First-principles data

[r²SCAN] monoclinic HfO2, oxygen–hafnium divacancy, O site, CN = 3 (Hf), d_avg = 2.08 Å, M = 1 μB (q = -1), 0 μB (q = -2) (remark: one charge is never the lowest (negative U); such energies were too low in their lab check): vertical PL energy, conduction band electron captured by the defect at q = -1 = 2.39 eV
[HSE06 ΔSCF on r²SCAN+rVV10 geometries] silylated SiO2 (α-cristobalite, (101) face) with 2.4 –OSi(CH₃)₃ and 2.4 residual OH per nm², C atom (in a molecule with no bond to the surface; bonded to 2 H and 2 C; one of 2 alike) of intact adsorbed butanal, 0.61 nm⁻² coverage (remark: its lab check passed, but had no case like this; one of several forms of this termination; at best metastable, as a reacted form is lower): EB(C 1s) (adsorbate-free surface E_vac = 0, calibrated to one experimental line) = 290.13 eV
[r²SCAN molecular dynamics] rearranged form of amorphous Al2O3 with OH, then modified (OH replaced by F: 5.4 per nm²), recoil ejection of AlF from the surface, kick along the outward normal to the group AlF as a whole, which has 2 Al-O and 2 Al-F bonds to the surface and whose Al lies 1.39 Å below the highest atom, 1.11 nm² cell at 0 K, one trajectory after a recoil of 12.31 eV, the departing fragment being the kicked atoms with any ligands that hung on them, less any that have broken away (remark: a learned potential made the glass): sphere-integrated spin magnetization of the escaping fragment at 103.99 fs = 0.00 Bohr magnetons, sphere-integrated spin magnetization of the escaping fragment at 139.99 fs = 0.00 Bohr magnetons
[PBEsol on r²SCAN+rVV10 geometries] (001)-oriented ferroelectric PbZr0.5Ti0.5O3 film (P4mm) sandwiched between short-circuited nickel-terminated NiAl(001) electrodes, 17 cation planes thick, ending in PbO, ordered alloy, CsCl-type NiAl strained to fit the film, abrupt single-domain model (remark: the same calculation in r2SCAN+rVV10 missed its lab check; includes any change in the interface's bonding): Φn(P away from electrode) − Φn(P toward electrode) = 0.68 eV
[r²SCAN ΔSCF] amorphous indium gallium zinc oxide with an atomic ratio of In:Ga:Zn = 2:3:1, metal with a share of the trapped electrons at interstitial H (charge -1; with two electrons trapped on metals) (remark: not checked against measurements; a learned potential made the glass; without the cell's charged background, about 0.2 eV higher per unit of positive charge; some sites may ionize in a larger cell; some sites aren't minima in HSE06; some sites include a lasting rearrangement of the glass; most sites are probably less stable than at charge +1): mean In 3d core-level binding-energy shift over 33 In sites (relative to the In mean in the defect-free film) = -0.50 eV, minimum In 3d core-level binding-energy shift over 33 In sites (relative to the In mean in the defect-free film) = -1.33 eV, In 3d BE shift vs. the defect-free film's In mean (highest of 33 sites occupied by In) = -0.01 eV, mean shift in In 3d core-electron binding energy (ΔCEBE) across the 7 sites whose first coordination shell is 3 O, measured from the In average in the defect-free film = -0.41 eV, mean shift in In 3d core-electron binding energy (ΔCEBE) across the 22 sites whose first coordination shell is 4 O, measured from the In average in the defect-free film = -0.53 eV, mean shift in In 3d core-electron binding energy (ΔCEBE) across the 4 sites whose first coordination shell is 5 O, measured from the In average in the defect-free film = -0.46 eV
[optB88-vdW on rev-vdW-DF2 geometries] clean Cu(110), ordered monolayer of the carboxylic acid C9H18O2 (R-COOH → RCOO* + ½ H2, R = octyl), Γ = 4.46 molecules nm⁻², 2/cell (remark: not checked against measurements; noisy by about 0.05 eV): work function of the unfunctionalized surface = 4.74 eV
[r²SCAN] GaN (P63mc), Be replacing Ga at an edge-type threading dislocation with an a-type Burgers vector, Burgers vector 1/3⟨11-20⟩, line along [0001], glide plane (1-100), core structure: 5/7 ring, one defect per 10.4 Å of line (remark: not checked against measurements): charge transition level ε(+1/-1) at the dislocation core, relative to the bulk VBM = 1.52 eV
[optB88-vdW on rev-vdW-DF2 geometries] clean Au(111), ordered monolayer of the alcohol C8H18O (R-OH → RO* + ½ H2, R = octyl), Γ = 3.92 molecules nm⁻², 2/cell (remark: not checked against measurements; noisy by about 0.05 eV; without the herringbone reconstruction): work function of the unfunctionalized surface = 5.51 eV